formula  symmetry  case  functional  result
BeZn2Si3As6  Fdd2  (100) face, slab: large  the study of adsorption in HSE06 (starting from r²SCAN's structures)  HSE06 ΔE_ads(H) -0.26 eV
LaPdGa  Pnma  (101) surface  the study of adsorption in HSE06 (starting from r²SCAN's structures)  HSE06 ΔE_ads(H) -0.61 eV; energy of adsorption of CO from the Heyd–Scuseria–Ernzerhof (HSE06) functional -1.22 eV; ΔE_ads(H) − ΔE_ads(CO) (HSE06) 0.61 eV
beta-Mn-type Mo3Al2C  -  (110) face  the study of adsorption in HSE06 (starting from r²SCAN's structures)  HSE06 ΔE_ads(H) -0.96 eV; HSE06 ΔE_ads(N) -1.17 eV; difference in adsorption energies (H minus N) at the HSE06 level 0.20 eV
barium osmium fluoride (BaOsF6)  R-3  (11-20) face, slab: large  the study of adsorption in HSE06 (starting from r²SCAN's structures)  HSE06 ΔE_ads(H) 0.20 eV
nickel monoboride  I41/amd  (110) face  the study of adsorption in HSE06 (starting from r²SCAN's structures)  HSE06 ΔE_ads(H) -0.41 eV; energy of adsorption of CO from the Heyd–Scuseria–Ernzerhof (HSE06) functional -1.15 eV; ΔE_ads(H) − ΔE_ads(CO) (HSE06) 0.74 eV
strontium lanthanum tantalum oxide (Sr2LaTaO6)  P21/c  (100) face  the study of adsorption in HSE06 (starting from r²SCAN's structures)  HSE06 ΔE_ads(H) 0.71 eV
K2Pt2V2OS7  Pmn21  (100) face, slab: large  the study of adsorption in HSE06 (starting from r²SCAN+rVV10's structures)  HSE06 ΔE_ads(H) 0.15 eV
potassium magnesium tin oxide (K2MgSnO4)  I-4  (100) face  the study of adsorption in HSE06 (starting from r²SCAN's structures)  HSE06 ΔE_ads(H) 0.26 eV